Computed values

When the reaction AlMe2(OiPr) → AlMe(OiPr)* + Me* (dissociative adsorption) on bare α-Al2O3(0001) (1.37 nm² cell) is calculated with rev-vdW-DF2//r²SCAN+rVV10 (remark: not checked against measurements), the adsorption energy before reaction (negative if bound) is -4.72 eV, the reaction energy (from the separated reactants to the product) is -4.74 eV and the reaction energy (from the separated reactants to the product, at the best site found) is -4.78 eV.
We ran RPBE//r²SCAN+rVV10 on the etch step CHF3(g) → CHF2 (on 1 O) + F (on 1 Ga), with the surface's O-Ga parted (CHF3 breaking its C-F bond) on bare a-InGaZnO4 (1.16 nm² cell) (remark: not checked against measurements; one patch of a glass that a learned potential made) and found that its adsorption energy before reaction (negative if bound) is -0.03 eV and its reaction energy (from the separated reactants to the product) is -1.07 eV.
When the reaction GeH4(g) → GeH3* + H* (dissociative adsorption; GeH3 goes to the C atom and H to the Si atom) at two bonded surface atoms (bare Si and bare C) on otherwise H-passivated 4H-SiC (11-20) surface (1.07 nm² cell) is calculated with rev-vdW-DF2//r²SCAN+rVV10 (remark: not checked against measurements), the adsorption energy before reaction (negative if bound) is -0.38 eV, the reaction energy (from the separated reactants to the product) is -2.37 eV and the reaction energy (from the separated reactants to the product, at the best site found) is -2.92 eV.
When the ligand transfer F* + B(NMe2)3 → NMe2* + BF(NMe2)2, which hands NMe2 to a top La atom (originally bonded to 9 F) on LaF3(0001) facet (1.33 nm² cell) is calculated with r²SCAN+rVV10 (remark: not checked against measurements), the adsorption energy before reaction (negative if bound) is -0.84 eV.
We ran r²SCAN+rVV10 on the etch step *Ni + *OH + HF(g) → *Ni-F + H2O(g) (HF turning OH into H2O; once the site has reacted with 1 HF) on NiO (100) surface, no adsorbates (1.38 nm² cell) (remark: not checked against measurements; no Hubbard U) and found that its adsorption energy before reaction (negative if bound) is -1.26 eV and its reaction energy (from the separated reactants to the separated products) is 0.37 eV.
When the reaction O-Ti(OEt)3* + H2O → O-Ti(OH)(OEt)2* + EtOH (co-reactant's ligand exchange; following O-H* + Ti(OEt)4 → O-Ti(OEt)3* + EtOH; the grafted Ti is bonded to one O and one OH of the surface) on hydroxylated anatase TiO2(001) with 4.7×10¹⁴ cm⁻² terminal OH groups (1.28 nm² cell) is calculated with RPBE//r²SCAN+rVV10 (remark: not checked against measurements), the adsorption energy before reaction (negative if bound) is 0.22 eV, the reaction energy (from the separated reactants to the separated products) is -0.01 eV, the reaction energy (from the separated reactants to the adsorbed products, before desorption) is -0.26 eV and the desorption energy of the gaseous product is 0.24 eV.
We ran r²SCAN+rVV10 on the reaction Si3H8(g) → Si3H7* + H* (dissociative adsorption; Si3H7 goes to the Ge rest atom and H to the Ge adatom) at an adatom and the nearest rest atom (bare Ge and bare Ge) on 2×2 adatom structure of clean Ge(111) (1.66 nm² cell) (remark: not checked against measurements) and found that its adsorption energy before reaction (negative if bound) is -0.46 eV and its reaction energy (from the separated reactants to the product) is -1.21 eV.
We ran RPBE//r²SCAN+rVV10 on the reaction Si-O-H* + SiH(NMe2)3 → Si-O-SiH(NMe2)2* + HNMe2 (next cycle's ligand exchange; following O-H* + SiCl4 → O-SiCl3* + HCl and then O-SiCl3* + H2O → O-SiCl2(OH)* + HCl and then O-SiCl2(OH)* + H2O → O-SiCl(OH)2* + HCl and then O-SiCl(OH)2* + H2O → O-Si(OH)3* + HCl; the grafted Si is bonded to one O of the surface) on α-cristobalite SiO2(101) surface with 4.9 single silanol groups/nm² (1.63 nm² cell) (remark: not checked against measurements) and found that its adsorption energy before reaction (negative if bound) is 0.34 eV, its reaction energy (from the separated reactants to the separated products) is -0.51 eV, its reaction energy (from the separated reactants to the separated products, at the best site found) is -0.67 eV, its reaction energy (from the separated reactants to the adsorbed products, before desorption) is -0.38 eV and its desorption energy of the gaseous product is -0.13 eV.
When the reaction O-H* + SiCl4 → O-SiCl3* + HCl (first ligand exchange) on hydroxylated wurtzite-phase ZnO(0001) surface, with 5.6 bridging OH per nm² (1.08 nm² cell) is calculated with rev-vdW-DF2//r²SCAN+rVV10 (remark: not checked against measurements; the polar slab has an unscreened field), the adsorption energy before reaction (negative if bound) is -1.62 eV and the reaction energy (from the separated reactants to the separated products, at the best site found) is -1.11 eV.
We ran HSE06-D3(BJ)//r²SCAN+rVV10 on the ligand transfer F* + Si(CH3)4 → CH3* + SiF(CH3)3, which hands CH3 to a top Sc atom (originally bonded to 6 F) on ScF3(100) surface at a six-coordinate site (1.62 nm² cell) (remark: not checked against measurements) and found that its adsorption energy before reaction (negative if bound) is -0.89 eV, its reaction energy (from the separated reactants to the separated products) is 1.30 eV, its reaction energy (from the separated reactants to the adsorbed products, before desorption) is 0.45 eV, its desorption energy of the gaseous product is 0.85 eV and its reaction energy (from the separated reactants to the separated products, in the surface's lowest form found) is 0.99 eV.
When the etch step (*Si)2SiCl2 + Br(g) → (*Si)SiBrCl2 + *Si• (Br• breaking the Si-Si back bond; once the site has reacted with 1 Cl2) on (2×1) Si(100) with Cl on every dimer atom, one each (1.18 nm² cell) is calculated with HSE06-D3(BJ)//r²SCAN+rVV10 with a ωB97M-V cluster correction (remark: not checked against measurements; includes the strain of a crowded layer; without the halogen atom's spin-orbit coupling), the adsorption energy before reaction (negative if bound) is -0.23 eV.
We ran HSE06-D3(BJ)//r²SCAN+rVV10 on the etch step (*Ge)(*Si)(*SiH)GeH + H2O(g) → (*Si)(*SiH)GeH(OH) + *GeH (H2O breaking the Ge-Ge back bond) on H-terminated Si0.5Ge0.5(100)-(2×1) with one H per dimer atom (at the Ge that starts bonded to H at 1.54, Si at 2.40, Si at 2.46 and Ge at 2.44 Å, whose 2.44 Å bond breaks, 1.22 nm² cell) (remark: not checked against measurements; one random arrangement of the alloy) and found that its adsorption energy before reaction (negative if bound) is -0.24 eV and its reaction energy (from the separated reactants to the product) is 0.95 eV.